DFT results

TiV5Ir2 in P-4m2
functional: r2SCAN
reflectance (450 nm): 62 %
reflectance (550 nm): 64 %
reflectance (633 nm): 68 %
reflectance (650 nm): 68 %

AlF5Mg in #71
functional: r2SCAN
energy above hull: 46 meV/atom
cohesive energy: 5.19 eV/atom
density: 3.07 g/cm³

C12H20CoN6O8S2 in C2/m
functional: r2SCAN+rVV10
magnetisation: 0.070 T

CaCu5 in #155
functional: r2SCAN
shear modulus: 10.9 GPa
Young's modulus: 31.5 GPa
Poisson ratio: 0.44
density: 7.01 g/cm³
hydrostatic bulk modulus: 89.0 GPa
universal anisotropy index: 9.6